amorphous ternary oxide containing gallium and zinc in a mole ratio of 5 to 1, Ga atom (neighbours O at 1.88, 1.92, 2.00, 2.01 and 2.03 Å; nearest metal Ga at 2.85 Å; 4.36 Å from the defect) at an O vacancy with two H 2.3 and 2.4 Å away (charge +1; as H2; the missing O was bonded to 3 Ga; the metals nearest to the vacant site are Ga at 1.7 Å, Ga at 2.6 Å, Ga at 2.8 Å, Ga at 2.9 Å and Ga at 3.4 Å) by LAK on r²SCAN geometries (remark: not checked against measurements; a learned potential made the glass; the isotropic part lacks core polarization; this form is never the stable one in HSE06) -> ⁶⁹Ga isotropic hyperfine coupling constant 73.1 MHz, gallium-69 principal hyperfine value of least magnitude 70.3 MHz, principal ⁶⁹Ga hyperfine coupling constant of intermediate magnitude 70.4 MHz, largest-magnitude principal component of the gallium-69 hyperfine interaction 78.5 MHz